Computed values

formula, space group, system, functional, remark, heat of formation [eV/atom]
InB4AsSb4, "R3m, No. 160", -, MACE-MPA-0 (machine-learned potential), -, 0.3
HfVN2, "P-6m2, No. 187", -, SCAN, doubtful: it includes the strain energy of another functional's geometry, -1.5
HfZrN2, "P-6m2, No. 187", -, PBE, -, -1.7
ScAlO3, "R32, No. 155", -, PBEsol, -, -3.3
MoTaS3Se, "P3m1, No. 156", -, PBEsol, doubtful: it includes the strain energy of another functional's geometry, -1.0
CsAuLiCl3, "Ama2, No. 40", -, PET-MAD-S 1.6 (machine-learned potential), -, -1.5
CuZn4O5, "Imm2, No. 44", -, PBE, doubtful, -1.3
Cd4Zn4STe7, "Cm, No. 8", -, PW91, doubtful: it includes the strain energy of another functional's geometry, -0.4
HfZr2O6, "Immm, No. 71", -, revPBE, doubtful: it includes the strain energy of another functional's geometry, -3.2
RuCoNi2, "R-3m, No. 166", -, PET-OMat-S (machine-learned potential), -, 0.1
AuCuSn2, "Pmma, No. 51", -, SevenNet-0 (machine-learned potential), -, -0.1
Nb3AsP2, Cm, Cm order with 25% unlike pairs, revTPSS, doubtful: it includes the strain energy of another functional's geometry, -0.9
In2AlP2Sb, "P3m1, No. 156", -, PET-OMAD-S (machine-learned potential), -, -0.2
Eu3TlAs3, "Pnma, No. 62", -, PBE+U, -, -0.9
MgZnGe2O6, "R3, No. 146", -, SevenNet-0 (machine-learned potential), -, -1.9
VTaNbC3, I4mm, -, PBE, doubtful: it includes the strain energy of another functional's geometry, -0.5